DFT results

formula; symmetry; case; method; remark; enthalpy of formation [eV per atom]; experiment
titanium dioxide (anatase); -; -; PBE; -; -3.07; formation enthalpy = -939.7 kJ/mol (anatase, 298 K)
rhombohedral indium aluminum copper oxide InAlCuO4; #160; -; SevenNet-l3i5 (machine-learned potential); -; -1.71; -
rhombohedral ruthenium nickel silicide RuNiSi4; #166; -; SevenNet-l3i5 (machine-learned potential); -; -0.40; -
ZrMoSiN; R3m; -; LDA; -; -0.79; -
trigonal barium tin iodide Ba3SnI8; #156; -; rev-vdW-DF2; -; -1.75; -
beta-H2CdO2; -; -; PBE+D2; doubtful: it includes the strain energy of another functional's geometry; -1.07; formation enthalpy = -561 kJ/mol (hexagonal, 298 K)
monoclinic SnSi2Ge3; #8; Cm order; r2SCAN; -; 0.06; -
PbWO5; Amm2; -; LAK; doubtful: it includes the strain energy of another functional's geometry; -1.67; -
orthorhombic barium hafnium tin sulfide Ba3HfSn2S9; #65; -; PBE; doubtful: it includes the strain energy of another functional's geometry; -1.19; -
tetragonal GeSc2Te4; #119; -; r2SCAN; -; -0.94; -
orthorhombic AuGaGeTe4; #39; -; PBEsol; doubtful: it includes the strain energy of another functional's geometry; 0.01; -
trigonal Hf2VCN2; #156; -; PET-OMAD-S (machine-learned potential); -; -1.42; -
InSc2AlN4; I-4m2; -; PET-MAD-S 1.6 (machine-learned potential); -; -1.34; -
GaTeCl; -; sheet; PBE; -; -0.76; -
tetragonal strontium bismuth niobium oxide Sr2BiNbO6; #123; -; LDA; doubtful: it includes the strain energy of another functional's geometry; -2.71; -
orthorhombic gallium scandium antimonide Ga3Sc2Sb5; #44; -; vdW-DF-C09; doubtful: it includes the strain energy of another functional's geometry; -0.15; -
W2C; Pbcn; -; PBE; doubtful: it includes the strain energy of another functional's geometry; -0.05; W2C (P-3m1): formation enthalpy = -26.4 kJ/mol, or -0.0912 eV/atom (298 K)
ZrSiO4; P-4m2; -; MACE-MPA-0 (machine-learned potential); -; -2.69; ZrSiO4 (zircon, I41/amd): formation enthalpy = -2033.4 kJ/mol (298 K)
Hf2GeSiO8; P-4m2; -; PBEsol; -; -2.82; -
Cd2AsCl; P3m1; -; PET-OMAD-S+D3(BJ) (machine-learned potential); -; -0.26; -
monoclinic HfSiO4 (hafnium silicate); #4; -; MACE-MPA-0 (machine-learned potential); -; -3.19; HfSiO4 (hafnon (zircon structure), I41/amd): formation enthalpy = -2050.6 kJ/mol (298 K, drop solution calorimetry)
tetragonal cobalt manganese antimonide CoMnSb; #119; -; PET-OMat-S (machine-learned potential); not the ground state; -0.11; -
hexagonal SiC (silicon carbide); #187; -; PBE; -; 1.03; SiC (phase not stated): formation enthalpy = -65.3 kJ/mol (298 K)
cubic sodium cadmium silicide Na2CdSi; #216; -; LDA; -; -0.03; -
hexagonal KZnCO3F; #187; -; LDA; -; -1.95; -
CuInSSe; Pmm2; -; PBEsol; -; -0.46; -
trigonal HgMg3S2Se2; #156; -; LDA; -; -1.01; -
monoclinic Pt2PAsSe6; #8; -; PBE; doubtful: it includes the strain energy of another functional's geometry; -0.13; -
defect chalcopyrite mercury thiogallate; #82; -; PBE+D3(BJ); doubtful: it includes the strain energy of another functional's geometry; -0.62; -
monoclinic SnGeTe2; #6; -; LDA; -; -0.14; -
orthorhombic potassium magnesium vanadium fluoride K2MgVF7; #74; -; PBE+U; -; -3.40; -
orthorhombic barium iron vanadium oxide Ba2FeVO6; #25; -; PBEsol; -; -2.40; -